Simulation summary

bulk polar orthorhombic (Pmn21) HfO2
functional: r2SCAN on r2SCAN+rVV10 geometries
remark: not checked against measurements
E − E(bulk monoclinic P21/c): 125.0 meV per cation